| crystal | case | functional | remark | result |
|---|---|---|---|---|
| slab model of the orthorhombic Pca21 ZrO2 (111) surface (free-standing, 10 cation layers) | P along [001], double-sided H2O adsorption (4 per face) with 1 H⁺ removed at P+ and re-adsorbed at P−, all per 46 Å² cell | r²SCAN+rVV10 | not checked against measurements | mean bond length ⟨d⟩ between OH and its 2 cation neighbours on the face with positive bound charge 2.28 Å; mean q_Bader of OH bound to 2 cations (P+ surface) -0.71 e; mean bond length ⟨d⟩ between OH and its 3 cation neighbours on the face with positive bound charge 2.29 Å; mean q_Bader of OH bound to 3 cations (P+ surface) -0.69 e; mean bond distance to the cation for 1-coordinate H2O on the positively polarised face 2.36 Å; mean Bader charge on H2O bonded to 1 cation at the positive polar face 0.01 e |
| a-Si3N4 with 4.3 NH2/nm² and 4.3 NH/nm² | reaction N-H* + HfCp2Cl2 → N-Hf(C5H5)2Cl* + HCl (HfCp2Cl2 = dichlorobis(cyclopentadienyl)hafnium) at a full inhibitor layer of acetic acid (bound by AcOH + NH2* → C2H3O2* + NH3; 4.3 per nm²), less one molecule per cell,, supercell area of 1.16 nm² | r²SCAN+rVV10 | one patch of a glass that a learned potential made; the slab has a lower form | Bader charge on the reacting N atom in the transition state -2.08 e; Bader charge on the reacting H atom in the transition state 0.39 e; Bader charge on the reacting Hf atom in the transition state 2.29 e; Bader charge on the reacting Cl atom in the transition state -0.53 e |
| gas-phase dissociative ionization e⁻ + SeH(iPr) → Se(iPr)⁺ + H + 2 e⁻ | - | ωB97M-V//ωB97X-D3(BJ) | not checked against measurements | thermochemical onset at 0 K 11.71 eV |
| α-cristobalite SiO2(101) slab bearing 4.9 single silanols (≡Si-OH) per square nanometer of surface | band of the Si-O stretch of OH bonded to Si (mixed with the bend of OH bonded to Si; motion of the slab's own bonds; 4 modes per cell) at the reacting site before the step O-H* + GaMe3 → O-GaMe2* + CH4, simulation cell of 1.6 nm² | rev-vdW-DF2 | such values missed their lab check in r2SCAN+rVV10 | intensity-weighted mean harmonic frequency 893 1/cm |